| Crystal | Symmetry | Functional | Average surface energy of the equilibrium crystal shape [J m⁻²] | Fraction of the Wulff shape covered by the predominant {hkl} family [%] | Equilibrium morphology flatness | Elongation of the equilibrium morphology | Particle sphericity from the Wulff construction | Energy of formation for a particle 5 nanometres in size [eV atom⁻¹] |
|---|---|---|---|---|---|---|---|---|
| Nb8AsSe | No. 11 | r²SCAN | 1.24 | 54 | 2.3 | 1.12 | 0.79 | -0.139 |
| InGaF6 | R-3 | r²SCAN | 0.83 | 28 | 1 | 1.02 | 0.95 | -2.775 |
| TlPO3 | No. 4 | r2SCAN+rVV10 | 0.33 | 37 | 1.25 | 2.33 | 0.80 | -1.945 |